* SrMg5As4 [P-3m1], carriers: electrons: a calculation of masses (PBEsol's bands fitted to HSE06's, without spin-orbit coupling) HSE06 conduction-band effective mass in the light-mass direction 0.28 m_0, HSE06 electron effective mass along the heaviest direction 2.25 m_0, electron density-of-states effective mass (HSE06) 1.71 m_0, assured electron density-of-states effective mass (HSE06) 1.71 m_0, HSE06 conduction-band complexity factor 9.1, assured Fermi surface complexity factor for electrons from HSE06 9.1
* ThBe13 [Fm-3c]: r2SCAN volumetric mass density 4.18 g cm⁻³, decomposition energy (negative if stable) -118 meV atom⁻¹, E_coh per atom 4.12 eV atom⁻¹, DOS at the Fermi level 0.17 per eV per atom [experiment: density 4.1 g/cm³]
* ScTa3N6 [R-3]: r2SCAN volumetric mass density 9.51 g cm⁻³, decomposition energy (negative if stable) 55 meV atom⁻¹, E_coh per atom 7.06 eV atom⁻¹
* Cs3P11 [R32]: HSE06 calculated electronic band gap 2.6 eV